Computed values

Q: What does LDA give for a sheet of Janus SnSSe (P3m1) (3 layers) (remark: doubtful)?
A: The ionisation energy is 6.6 eV.

Q: What does vdW-DF-C09 give for a (010)-oriented surface of MgCd₂Hg₂Te₅ (Imm2, #44) (9.2 Å film)?
A: The ionisation energy is 5.3 eV.